Computed values

Formula & Symmetry & Theory & Result \\
\hline
RuSbSc & P$\bar{6}$2m & DFT (r2SCAN) & quadrupole coupling size (Ru) 15.3 MHz; highest NQR line (Ru) 4.28 MHz \\
Co$_2$Ni$_7$Y$_3$ & R$\bar{3}$m & DFT (r2SCAN) & nearest neighbours (Co–Ni) 2.39 Å; nearest neighbours (Ni–Ni) 2.46 Å; nearest neighbours (Y–Ni) 2.84 Å; nearest neighbours (Y–Co) 2.86 Å \\
C6H8F5NS & P-1 & r²SCAN+rVV10 & hole mass (at 6° from c) 27 m_e; hole mass (at 14° from a) 46 m_e \\
C$_{14}$H$_{20}$O$_3$ & P$\bar{1}$ & r²SCAN+rVV10 & mean Bader basin volume (C) 8.1 Å³; mean Bader basin volume (H) 6.8 Å³; mean Bader basin volume (O) 15.1 Å³ \\